Relaxed structures from a DFT study of these cases:
- an O vacancy with added Cl near the interface of HfO2/SiO2 on Si(001)
- an O vacancy near the interface of HfO2/SiO2 on Si(001)

They can include metastable forms and reference structures, such as a clean host or a free molecule. Learned potentials proposed many of the starting structures, and made any amorphous part.

A periodic cell (ClH4Hf33O129Si122, charge +1), relaxed in r2SCAN:
289
Lattice="10.8885 0 0 0 10.8885 0 1.0762 -0.3654 37.9438" pbc="T T T"
O 2.873 2.726 0.141
O 8.337 8.11 0.198
Si 9.479 9.267 0.247
Si 4.051 3.854 0.269
Si 1.606 1.733 0.4
Si 2.023 7.045 0.354
Si 4.125 9.385 0.403
Si 7.53 1.798 0.546
Si 7.218 6.968 0.481
Si 9.203 3.579 0.588
Si 0.263 8.145 1.525
Si 2.844 0.049 1.596
Si 5.695 2.779 1.635
Si 8.504 0.02 1.697
Si 3.047 5.461 1.703
Si 5.653 8.193 1.732
Si 0.119 2.763 1.842
Si 8.326 5.381 1.784
Si 4.293 1.374 2.958
Si 9.807 6.792 2.981
Si 1.551 9.525 2.983
Si 7.057 9.571 3.031
Si 6.947 4.097 3.146
Si 1.583 4.155 3.055
Si 4.362 6.798 3.114
Si 9.803 1.29 3.18
Si 5.652 0.024 4.369
Si 2.951 2.734 4.361
Si 8.369 2.701 4.428
Si 0.236 5.486 4.426
Si 2.934 8.184 4.372
Si 8.428 8.165 4.354
Si 5.664 5.461 4.521
Si 0.278 10.831 4.479
Si 4.309 9.536 5.748
Si 1.629 1.367 5.773
Si 7.003 1.356 5.772
Si 4.271 4.073 5.794
Si 9.756 4.086 5.76
Si 1.591 6.839 5.771
Si 7.08 6.832 5.786
Si 9.76 9.493 5.788
Si 2.975 0.011 7.144
Si 8.386 -0.007 7.107
Si 0.236 2.721 7.118
Si 5.658 2.72 7.131
Si 8.414 5.445 7.145
Si 2.929 5.464 7.129
Si 5.686 8.185 7.123
Si 0.233 8.152 7.156
Si 4.336 1.365 8.518
Si 9.744 1.358 8.471
Si 1.579 4.103 8.487
Si 7.024 4.077 8.483
Si 4.32 6.803 8.481
Si 9.766 6.796 8.524
Si 1.602 9.523 8.492
Si 7.052 9.538 8.495
Si 11.09 -0.026 9.822
Si 8.371 2.709 9.845
Si 2.973 2.768 9.83
Si 5.67 5.434 9.849
Si 5.717 0.009 9.866
Si 11.108 5.427 9.88
Si 2.986 8.175 9.854
Si 8.4 8.171 9.866
Si 1.589 1.367 11.083
Si 9.702 4.07 11.218
Si 1.602 6.811 11.192
Si 7.018 6.806 11.204
Si 4.385 9.527 11.219
Si 7.051 1.356 11.271
Si 4.338 4.092 11.259
Si 9.74 9.53 11.256
Si 2.995 0.078 12.424
Si 11.082 2.633 12.45
Si 5.687 2.706 12.647
Si 2.963 5.491 12.575
Si 8.341 5.466 12.589
Si 5.736 8.152 12.641
Si 11.153 8.171 12.566
Si 8.374 -0.025 12.672
Si 1.552 4.021 13.718
Si 1.709 9.582 13.767
Si 9.797 6.787 13.924
Si 4.309 1.304 13.96
Si 9.82 1.295 13.958
Si 7.043 4.074 14.029
Si 4.238 6.912 14.012
Si 7.052 9.514 14.137
Si 2.637 2.504 15.091
Si 10.975 5.155 15.102
Si 0.598 0.136 15.204
Si 8.756 2.934 15.223
Si 3.335 8.763 15.242
Si 5.6 5.516 15.259
Si 5.149 10.393 15.264
Si 8.539 8.086 15.433
O 1.587 1.366 15.607
O 9.857 4.072 15.689
H 0.874 5.793 16.177
O 2.998 3.325 16.439
Cl 7.003 6.832 16.363
O 8.175 2.169 16.538
O 11.3 10.208 16.616
H 5.433 -0.083 16.668
O 4.909 5.227 16.694
O 2.59 8.627 16.718
O 9.182 8.285 16.925
Si 1.398 9.335 17.593
O 6.395 3.496 17.842
O 10.022 5.958 17.947
Si 7.812 2.718 18.024
Si 2.509 3.356 17.987
O 0.992 3.962 18.075
Si 5.217 4.559 18.152
Si 9.905 7.553 18.223
O 11.38 8.197 18.299
O 9.142 3.543 18.485
O 2.617 1.868 18.561
Si 10.443 4.532 18.646
O 3.74 4.165 18.703
O 2.073 10.23 18.743
O 7.42 1.517 18.994
O 5.902 5.528 19.25
Si 2.073 0.741 19.569
O 9.046 7.801 19.592
O 11.434 1.201 19.891
O 6.622 10.088 19.987
O 10.678 4.799 20.204
Si 7.5 0.55 20.279
O 9.095 0.254 20.44
Si 6.362 5.202 20.788
O 2.942 0.615 20.909
Si 10.36 1.025 21.064
O 7.806 4.544 21.05
Si 9.195 8.023 21.209
Hf 5.964 8.829 21.341
O 5.26 4.178 21.427
O 6.367 6.689 21.453
O 10.371 8.974 21.574
O 7.055 1.223 21.664
O 3.233 5.779 21.658
Hf 9.692 4.476 21.834
O 4.109 8.255 21.838
O 10.016 2.435 21.865
O 9.299 6.6 22.036
O 7.851 8.596 22.027
O 2.84 3.162 22.183
Si 3.872 4.391 22.198
O 1.521 7.705 22.166
O 10.997 0.292 22.359
Si 2.993 7.208 22.364
O 5.351 10.317 22.594
Hf 3.151 1.058 22.83
O 11.274 4.824 23.134
Hf 0.674 9.251 23.139
Hf 7.574 6.669 23.308
O 2.562 9.972 23.3
Hf 6.562 0.873 23.561
O 4.899 2 23.608
O 1.568 1.829 23.735
O 3.825 4.638 23.849
O 6.458 5.048 23.798
O 8.846 4.888 23.92
Hf 10.417 1.557 23.973
O 8.394 2.013 23.997
O 3.34 7.243 24.038
O 5.867 7.656 23.988
Hf 4.414 9.226 24.143
Hf 1.833 3.848 24.174
Hf 10.417 6.046 24.731
O 11.441 7.846 24.669
O 10.621 10.622 24.745
O 8.715 7.467 24.769
O 6.207 10.167 24.903
Hf 7.488 3.636 25.002
Hf 5.032 5.959 24.97
O 3.706 0.363 25.054
O 10.985 3.101 25.26
O 1.371 5.502 25.456
O 6.578 1.695 25.559
Hf 4.538 2.23 25.75
O 2.707 3.028 25.894
O 5.579 4.043 25.907
Hf 2.144 7.335 26.012
O 3.708 8.792 26.038
O 6.687 6.298 26.307
O 3.751 6.044 26.497
O 8.591 9.785 26.52
O 9.774 6.009 26.599
Hf 6.805 -0.233 26.772
O 1.445 0.793 26.849
Hf 8.288 7.605 26.776
Hf 10.507 10.436 26.799
O 7.986 3.778 26.892
O 1.271 9.137 26.869
Hf 3.006 10.492 26.913
O 9.913 1.471 27.03
Hf 0.926 2.732 27.16
O 4.687 0.891 27.354
O 6.491 8.822 27.558
Hf 6.499 4.933 27.878
O 9.966 7.959 28.012
O 1.933 6.915 28.066
O 7.262 1.147 28.196
O 10.379 3.934 28.199
O 2.235 3.802 28.315
Hf 8.865 2.515 28.375
O 4.901 3.661 28.413
Hf 3.366 5.485 28.484
O 8.009 6.194 28.534
Hf 9.941 5.873 28.749
O 5.214 6.392 28.839
O 2.759 9.736 28.867
O 10.607 10.348 28.876
Hf 0.824 8.527 28.978
Hf 5.593 1.892 29.205
O 0.915 1.883 29.343
O 7.288 3.493 29.397
Hf 5.762 8.332 29.39
O 5.405 10.49 29.653
O 3.723 1.519 29.894
O 11.057 6.952 30.11
Hf 2.349 2.98 30.199
O 9.268 1.9 30.268
O 2.908 5.12 30.373
O 7.374 8.206 30.372
Hf 3.604 10.373 30.519
Hf 10.891 0.506 30.585
O 9.528 4.683 30.737
O 4.397 8.479 30.885
O 0.911 9.376 30.884
O 5.843 2.52 31.233
Hf 7.92 3.261 31.39
O 1.936 0.874 31.601
O 1.048 3.706 31.646
Si 7.703 8.417 31.94
Si 10.569 4.52 31.953
O 3.494 3.391 32.071
O 7.067 4.943 32.076
Hf 11.156 7.882 32.137
O 9.165 7.86 32.207
O 9.872 0.109 32.273
O 2.389 7.224 32.253
O 7.452 9.968 32.302
Si 4.824 2.61 32.509
Hf 2.508 5.198 32.453
O 7.799 1.724 32.626
O 11.228 5.829 32.619
O 3.202 9.849 32.692
O 6.494 7.605 32.762
Si 8.397 0.261 32.913
O 4.254 1.126 32.879
O 4.718 5.955 32.943
Si 2.739 0.487 32.987
Hf 4.049 7.964 32.954
O 9.755 3.604 33.059
Si 6.368 5.951 33.093
O 5.437 3.322 33.843
O 11.196 8.726 33.931
O 1.921 0.786 34.312
O 2.428 5.206 34.416
O 8.254 0.074 34.538
O 7.179 5.845 34.508
Si 9.978 3.447 34.718
O 3.407 7.627 34.814
O 11.502 2.891 35.067
O 9.254 7.474 35.245
O 3.483 2.547 35.331
O 8.785 2.519 35.254
O 9.634 4.92 35.278
Si 1.951 1.965 35.435
Si 5.11 2.803 35.368
Si 2.436 6.46 35.433
Si 10.752 8.142 35.357
Si 7.808 1.249 35.55
O 6.195 1.576 35.523
Si 8.481 6.065 35.465
O 11.819 6.987 35.737
O 5.44 3.81 36.613
O 10.806 9.229 36.6
O 1.862 1.276 36.904
O 2.873 5.888 36.897
O 7.866 5.995 36.971
O 8.16 0.784 37.051
H 5.856 9.593 37.141
H 10.773 3.645 37.21
O 4.121 7.883 37.875

A periodic cell (ClH4Hf33O129Si122, net moment 1 μB), relaxed in r2SCAN:
289
Lattice="10.8885 0 0 0 10.8885 0 1.0762 -0.3654 37.9438" pbc="T T T"
O 2.854 2.751 0.13
O 8.314 8.134 0.177
Si 9.465 9.284 0.237
Si 4.038 3.871 0.265
Si 1.595 1.75 0.403
Si 2.008 7.064 0.357
Si 4.104 9.407 0.397
Si 7.516 1.813 0.549
Si 7.202 6.987 0.473
Si 9.186 3.597 0.582
Si 0.244 8.165 1.522
Si 2.83 0.071 1.597
Si 5.679 2.8 1.634
Si 8.492 0.038 1.696
Si 3.036 5.483 1.703
Si 5.635 8.215 1.721
Si 0.104 2.787 1.835
Si 8.312 5.404 1.775
Si 4.273 1.4 2.958
Si 9.784 6.816 2.979
Si 1.53 9.552 2.981
Si 7.035 9.595 3.027
Si 6.931 4.126 3.139
Si 1.563 4.181 3.053
Si 4.345 6.829 3.113
Si 9.786 1.319 3.177
Si 5.631 0.051 4.367
Si 8.352 2.731 4.425
Si 2.93 2.762 4.36
Si 0.215 5.514 4.424
Si 2.912 8.215 4.372
Si 8.402 8.188 4.352
Si 0.26 -0.027 4.477
Si 5.651 5.493 4.517
Si 1.607 1.398 5.777
Si 6.981 1.391 5.767
Si 4.254 4.108 5.781
Si 9.734 4.118 5.764
Si 1.566 6.871 5.769
Si 7.057 6.862 5.798
Si 9.733 9.523 5.774
Si 4.282 9.574 5.752
Si 8.36 0.021 7.095
Si 0.215 2.756 7.123
Si 5.637 2.761 7.124
Si 2.913 5.496 7.116
Si 5.653 8.221 7.128
Si 11.09 8.19 7.147
Si 2.951 0.05 7.158
Si 8.395 5.475 7.16
Si 4.316 1.422 8.52
Si 9.713 1.383 8.459
Si 1.571 4.142 8.482
Si 6.992 4.111 8.494
Si 4.28 6.839 8.483
Si 9.747 6.842 8.531
Si 1.561 9.557 8.491
Si 7.02 9.581 8.491
Si 11.05 0.009 9.827
Si 8.341 2.72 9.838
Si 2.961 2.824 9.85
Si 5.691 0.064 9.863
Si 5.639 5.486 9.855
Si 11.122 5.484 9.871
Si 2.929 8.203 9.855
Si 8.356 8.209 9.864
Si 1.566 1.401 11.073
Si 9.702 4.109 11.138
Si 6.975 6.856 11.218
Si 4.34 9.565 11.172
Si 7.021 1.386 11.3
Si 4.312 4.172 11.295
Si 1.579 6.857 11.259
Si 9.686 9.569 11.258
Si 2.956 0.077 12.414
Si 11.073 2.708 12.405
Si 8.362 5.477 12.506
Si 5.652 8.236 12.624
Si 11.058 8.198 12.605
Si 8.316 -0.033 12.717
Si 5.679 2.788 12.658
Si 2.982 5.588 12.681
Si 1.512 4.096 13.72
Si 1.627 9.618 13.747
Si 4.263 1.361 13.894
Si 9.795 1.369 13.876
Si 9.64 6.832 13.944
Si 7.062 4.189 13.991
Si 4.311 7.016 14.141
Si 6.965 9.471 14.185
Si 2.613 2.55 15.045
Si 10.91 5.236 15.076
Si 0.538 0.235 15.155
Si 8.748 3 15.175
Si 6.117 5.96 15.29
Si 5.162 10.581 15.288
Si 7.96 7.626 15.455
O 1.575 1.413 15.611
O 9.854 4.108 15.694
Si 3.716 8.718 15.844
H 0.81 5.884 16.148
O 3.091 3.356 16.371
O 8.191 2.203 16.483
H 5.59 0.285 16.585
O 2.243 8.767 16.585
O 11.024 10.378 16.557
O 5.464 5.449 16.701
O 8.595 7.823 16.989
Si 1.085 9.454 17.512
Cl 4.904 8.268 17.573
Si 2.655 3.421 17.928
Si 7.92 2.675 18.01
O 6.527 3.49 17.976
O 10.046 5.882 18.026
O 1.13 4.013 18.072
Si 5.437 4.671 18.103
O 10.994 8.328 18.126
Si 9.638 7.44 18.187
O 9.294 3.418 18.494
O 3.908 4.282 18.534
O 2.728 1.938 18.561
Si 10.549 4.468 18.661
O 1.82 10.322 18.663
O 7.544 1.421 18.925
O 6.03 5.571 19.308
Si 2.058 0.812 19.5
O 8.934 7.686 19.656
O 0.589 1.393 19.903
O 6.738 10.037 19.979
Si 7.591 0.513 20.246
O 10.758 4.702 20.235
O 9.189 0.246 20.459
O 2.933 0.568 20.832
Si 6.413 5.155 20.825
Si 10.432 1.053 21.065
O 7.852 4.492 21.104
Si 9.181 7.966 21.24
Hf 6.011 8.758 21.265
O 5.289 4.127 21.423
O 6.392 6.623 21.537
O 7.105 1.2 21.619
O 10.354 8.933 21.584
O 3.261 5.732 21.657
Hf 9.738 4.455 21.843
O 10.048 2.408 21.94
O 4.167 8.202 21.898
O 2.847 3.122 22.144
O 9.328 6.561 22.098
O 1.563 7.681 22.126
O 7.846 8.543 22.073
Si 3.894 4.336 22.181
O 11.111 0.275 22.317
Si 3.021 7.158 22.364
O 5.433 10.232 22.543
Hf 3.132 1.016 22.756
Hf 0.705 9.213 23.105
O 11.309 4.815 23.154
O 2.6 9.935 23.263
Hf 7.582 6.615 23.352
Hf 6.587 0.825 23.501
O 4.898 1.915 23.544
O 1.606 1.806 23.744
O 3.85 4.561 23.842
O 6.476 4.975 23.821
Hf 10.449 1.521 23.964
O 8.419 1.949 24.008
O 8.87 4.844 23.964
O 3.346 7.172 24.039
O 5.883 7.581 24.066
Hf 4.455 9.165 24.098
Hf 1.851 3.817 24.18
O 11.476 7.809 24.644
Hf 10.435 6.02 24.739
O 10.643 10.574 24.717
O 8.74 7.439 24.796
O 6.219 10.131 24.871
O 3.711 0.319 25.044
Hf 7.509 3.577 25.011
Hf 5.041 5.889 24.986
O 11.002 3.057 25.257
O 6.574 1.651 25.518
O 1.382 5.462 25.478
Hf 4.537 2.172 25.688
O 2.72 2.999 25.905
O 5.589 3.983 25.934
Hf 2.164 7.302 26.002
O 3.716 8.757 26.006
O 6.706 6.248 26.323
O 3.764 6.006 26.508
O 8.603 9.755 26.511
O 9.794 5.98 26.614
Hf 6.821 -0.258 26.735
O 1.454 0.759 26.839
Hf 8.298 7.571 26.785
Hf 10.524 10.401 26.778
O 7.997 3.737 26.904
O 1.282 9.103 26.857
Hf 3.022 10.458 26.884
O 9.923 1.434 27.019
Hf 0.944 2.7 27.158
O 4.686 0.885 27.336
O 6.491 8.809 27.546
Hf 6.512 4.9 27.893
O 9.974 7.935 28.015
O 1.952 6.895 28.066
O 7.259 1.119 28.174
O 10.388 3.894 28.199
O 2.238 3.784 28.32
Hf 8.876 2.473 28.367
O 4.902 3.67 28.471
Hf 3.385 5.46 28.494
O 8.026 6.157 28.551
Hf 9.958 5.838 28.747
O 5.228 6.385 28.845
O 2.776 9.707 28.851
O 10.623 10.322 28.863
Hf 0.839 8.499 28.965
Hf 5.593 1.866 29.193
O 0.926 1.854 29.341
O 7.301 3.451 29.396
Hf 5.762 8.327 29.379
O 5.402 10.482 29.653
O 3.723 1.498 29.89
O 11.071 6.926 30.106
Hf 2.355 2.962 30.198
O 9.277 1.863 30.265
O 2.899 5.107 30.38
O 7.38 8.209 30.356
Hf 3.594 10.354 30.509
Hf 10.898 0.478 30.575
O 9.539 4.652 30.734
O 4.401 8.466 30.882
O 0.931 9.352 30.873
O 5.852 2.486 31.231
Hf 7.927 3.233 31.384
O 1.942 0.851 31.599
O 1.055 3.678 31.654
Si 7.711 8.398 31.926
Si 10.577 4.496 31.954
O 3.505 3.374 32.063
O 7.069 4.916 32.065
Hf 11.166 7.859 32.126
O 9.172 7.834 32.185
O 9.882 0.08 32.27
O 2.394 7.204 32.252
O 7.463 9.943 32.312
Si 4.832 2.588 32.504
Hf 2.515 5.177 32.456
O 7.812 1.699 32.623
O 11.235 5.808 32.616
O 6.501 7.58 32.74
O 3.205 9.83 32.693
Si 8.411 0.238 32.917
O 4.256 1.109 32.883
O 4.722 5.936 32.937
Hf 4.055 7.947 32.946
Si 2.743 0.468 32.987
O 9.756 3.589 33.06
Si 6.373 5.928 33.08
O 5.441 3.308 33.836
O 11.194 8.717 33.915
O 1.921 0.775 34.309
O 2.433 5.199 34.42
O 8.263 0.064 34.543
O 7.184 5.831 34.494
Si 9.977 3.439 34.719
O 3.413 7.619 34.806
O 11.503 2.883 35.06
O 9.254 7.467 35.228
O 3.483 2.538 35.32
O 8.781 2.513 35.251
O 9.634 4.914 35.274
Si 10.75 8.141 35.347
Si 1.951 1.957 35.431
Si 5.11 2.796 35.364
Si 2.438 6.458 35.432
O 6.194 1.568 35.518
Si 8.481 6.061 35.459
Si 7.807 1.242 35.55
O 11.819 6.987 35.724
O 5.436 3.81 36.603
O 10.8 9.232 36.584
O 1.858 1.275 36.9
O 2.867 5.898 36.9
O 7.859 6.004 36.961
O 8.154 0.786 37.053
H 5.828 9.616 37.131
H 10.752 3.655 37.199
O 4.097 7.907 37.865

A periodic cell (ClH4Hf33O129Si122, net moment 1 μB), relaxed in r2SCAN:
289
Lattice="10.8885 0 0 0 10.8885 0 1.0762 -0.3654 37.9438" pbc="T T T"
O 2.841 2.764 0.127
O 8.298 8.148 0.173
Si 9.454 9.292 0.234
Si 4.029 3.88 0.262
Si 1.585 1.76 0.401
Si 1.996 7.071 0.357
Si 4.089 9.416 0.39
Si 7.506 1.821 0.547
Si 7.191 6.996 0.468
Si 9.174 3.606 0.578
Si 0.231 8.173 1.518
Si 2.817 0.081 1.591
Si 5.667 2.807 1.628
Si 8.481 0.047 1.693
Si 3.026 5.492 1.701
Si 5.621 8.225 1.713
Si 0.092 2.796 1.831
Si 8.3 5.414 1.769
Si 4.258 1.411 2.952
Si 1.548 4.192 3.048
Si 9.769 6.827 2.974
Si 1.514 9.564 2.973
Si 7.019 9.605 3.02
Si 6.916 4.136 3.13
Si 4.333 6.84 3.108
Si 9.772 1.33 3.174
Si 8.386 8.198 4.346
Si 5.613 0.061 4.359
Si 8.335 2.743 4.417
Si 2.914 2.772 4.354
Si 0.199 5.526 4.418
Si 2.896 8.227 4.362
Si 0.244 -0.017 4.471
Si 5.638 5.501 4.51
Si 4.263 9.583 5.742
Si 1.59 1.409 5.771
Si 6.96 1.404 5.755
Si 4.237 4.12 5.773
Si 9.715 4.131 5.755
Si 1.548 6.889 5.758
Si 7.042 6.871 5.791
Si 9.715 9.536 5.769
Si 8.338 0.036 7.082
Si 2.93 0.057 7.149
Si 5.615 2.77 7.116
Si 11.083 2.77 7.112
Si 2.894 5.515 7.1
Si 5.634 8.228 7.115
Si 11.073 8.203 7.142
Si 8.381 5.488 7.156
Si 9.688 1.399 8.446
Si 4.292 1.426 8.51
Si 6.97 4.125 8.482
Si 1.549 4.166 8.46
Si 4.257 6.855 8.474
Si 9.734 6.856 8.53
Si 1.539 9.571 8.491
Si 7 9.589 8.471
Si 11.018 0.026 9.815
Si 5.665 0.057 9.846
Si 8.319 2.739 9.828
Si 2.93 2.843 9.817
Si 5.614 5.498 9.839
Si 11.113 5.499 9.872
Si 2.91 8.216 9.857
Si 8.336 8.23 9.851
Si 1.526 1.44 11.042
Si 9.681 4.127 11.131
Si 6.949 6.878 11.192
Si 4.316 9.575 11.182
Si 7.001 1.382 11.267
Si 4.288 4.167 11.262
Si 1.573 6.867 11.274
Si 9.662 9.583 11.257
Si 2.919 0.138 12.364
Si 11.034 2.723 12.41
Si 8.325 5.505 12.486
Si 5.65 2.776 12.614
Si 5.644 8.232 12.628
Si 11.029 8.214 12.599
Si 8.286 -0.007 12.712
Si 2.983 5.563 12.678
Si 1.481 4.106 13.721
Si 1.581 9.693 13.709
Si 4.232 1.381 13.875
Si 9.736 1.407 13.899
Si 7.042 4.165 13.894
Si 9.608 6.841 13.937
Si 4.267 7.026 14.138
Si 6.935 9.508 14.182
Si 2.588 2.567 15.044
Si 10.876 5.253 15.071
Si 0.493 0.274 15.152
Si 8.674 3.058 15.171
Si 3.184 8.894 15.196
Si 5.023 10.503 15.22
Si 8.013 7.718 15.49
O 1.541 1.44 15.617
O 9.802 4.144 15.69
Si 5.874 6.629 15.874
H 0.775 5.903 16.143
O 3.074 3.368 16.372
O 8.087 2.278 16.472
O 11.078 10.333 16.536
H 5.291 0.12 16.593
O 2.343 8.717 16.622
O 5.598 5.261 16.709
O 8.725 7.933 16.983
Cl 5.401 8.065 17.405
Si 1.163 9.43 17.496
Si 2.625 3.43 17.925
Si 7.899 2.642 18.037
O 10.042 5.9 18.032
O 1.097 4.013 18.056
O 6.443 3.336 18.178
Si 5.432 4.588 18.169
Si 9.706 7.475 18.203
O 11.089 8.316 18.167
O 9.255 3.441 18.481
O 3.87 4.3 18.544
O 2.712 1.956 18.568
O 1.884 10.323 18.637
Si 10.522 4.474 18.655
O 7.686 1.306 18.885
O 6.038 5.532 19.332
Si 2.065 0.805 19.491
O 8.985 7.712 19.665
O 0.572 1.339 19.884
O 6.751 10.004 19.986
O 10.747 4.686 20.231
Si 7.617 0.472 20.254
O 9.195 0.186 20.565
O 2.937 0.574 20.828
Si 6.43 5.121 20.849
Si 10.458 1.018 21.088
O 7.867 4.458 21.131
Si 9.209 7.956 21.257
Hf 6.034 8.726 21.279
O 5.299 4.098 21.442
O 6.414 6.595 21.549
O 7.082 1.208 21.585
O 10.374 8.921 21.631
O 3.28 5.716 21.669
O 10.084 2.386 21.95
Hf 9.757 4.434 21.856
O 4.184 8.184 21.891
O 9.347 6.54 22.096
O 1.583 7.665 22.143
O 7.868 8.52 22.086
O 2.844 3.115 22.153
Si 3.902 4.318 22.194
O 11.185 0.268 22.33
Si 3.042 7.144 22.373
O 5.466 10.206 22.545
Hf 3.127 1.006 22.754
Hf 0.736 9.201 23.128
O 11.326 4.805 23.163
O 2.637 9.92 23.269
Hf 7.606 6.599 23.36
Hf 6.597 0.822 23.481
O 4.898 1.894 23.535
O 1.627 1.801 23.777
O 6.493 4.96 23.829
O 3.866 4.541 23.855
Hf 10.47 1.513 23.977
O 8.435 1.935 23.997
O 8.888 4.834 23.973
O 3.371 7.159 24.047
O 5.905 7.571 24.068
Hf 4.48 9.158 24.108
Hf 1.866 3.81 24.196
O 11.498 7.797 24.663
O 10.662 10.563 24.725
Hf 10.454 6.009 24.751
O 8.763 7.429 24.801
O 6.236 10.131 24.87
Hf 7.525 3.564 25.016
Hf 5.059 5.88 24.992
O 3.724 0.31 25.059
O 11.011 3.052 25.268
O 6.585 1.648 25.506
O 1.4 5.452 25.492
Hf 4.548 2.164 25.685
O 2.735 2.993 25.922
O 5.606 3.975 25.944
Hf 2.187 7.294 26.016
O 3.736 8.75 26.016
O 6.721 6.245 26.326
O 3.784 5.996 26.516
O 8.619 9.747 26.512
O 9.808 5.97 26.623
Hf 6.84 10.627 26.731
O 1.467 0.751 26.847
Hf 8.315 7.565 26.79
Hf 10.54 10.391 26.787
O 8.012 3.73 26.908
O 1.302 9.097 26.866
Hf 3.038 10.453 26.892
O 9.933 1.423 27.022
Hf 0.958 2.692 27.17
O 4.701 0.889 27.34
O 6.503 8.81 27.547
Hf 6.526 4.895 27.896
O 9.991 7.931 28.017
O 1.973 6.89 28.076
O 7.27 1.116 28.171
O 10.399 3.887 28.206
O 2.246 3.781 28.331
Hf 8.889 2.466 28.371
O 4.912 3.674 28.48
Hf 3.405 5.451 28.504
O 8.04 6.153 28.554
Hf 9.97 5.83 28.754
O 5.244 6.383 28.85
O 2.789 9.703 28.862
O 10.635 10.316 28.869
Hf 0.854 8.492 28.973
Hf 5.602 1.862 29.193
O 0.935 1.848 29.344
O 7.312 3.444 29.397
Hf 5.772 8.326 29.38
O 5.416 10.484 29.658
O 3.733 1.497 29.891
O 11.084 6.92 30.11
Hf 2.362 2.957 30.205
O 9.286 1.858 30.269
O 2.912 5.103 30.388
O 7.391 8.209 30.355
Hf 3.61 10.355 30.516
Hf 10.906 0.472 30.581
O 9.546 4.651 30.734
O 4.414 8.466 30.886
O 0.935 9.348 30.88
O 5.857 2.485 31.232
Hf 7.934 3.229 31.386
O 1.95 0.849 31.601
O 1.059 3.675 31.657
Si 7.718 8.393 31.927
Si 10.581 4.494 31.956
O 3.507 3.367 32.07
O 7.073 4.913 32.062
Hf 11.171 7.856 32.13
O 9.178 7.827 32.187
O 9.888 0.077 32.275
O 2.4 7.201 32.253
O 7.47 9.937 32.315
Si 4.838 2.585 32.505
Hf 2.52 5.174 32.46
O 7.815 1.695 32.623
O 11.24 5.804 32.62
O 6.506 7.575 32.737
O 3.211 9.827 32.696
Si 8.415 0.234 32.919
O 4.264 1.104 32.883
O 4.726 5.933 32.938
Hf 4.061 7.944 32.948
Si 2.749 0.465 32.99
O 9.755 3.589 33.059
Si 6.377 5.924 33.077
O 5.446 3.307 33.836
O 11.196 8.719 33.915
O 1.923 0.774 34.308
O 2.436 5.199 34.424
O 8.262 0.063 34.545
O 7.187 5.827 34.491
Si 9.976 3.439 34.718
O 3.417 7.617 34.808
O 11.502 2.883 35.055
O 8.779 2.514 35.249
O 9.255 7.468 35.225
O 3.482 2.539 35.317
O 9.634 4.915 35.273
Si 10.751 8.143 35.346
Si 1.95 1.958 35.428
Si 5.109 2.798 35.364
Si 2.439 6.459 35.434
Si 7.805 1.243 35.549
O 6.192 1.569 35.519
Si 8.482 6.062 35.456
O 11.82 6.99 35.724
O 5.432 3.815 36.6
O 10.796 9.236 36.581
O 1.851 1.279 36.897
O 2.863 5.899 36.903
O 7.854 6.008 36.956
O 8.15 0.788 37.052
H 5.81 9.623 37.122
H 10.741 3.661 37.194
O 4.08 7.916 37.863
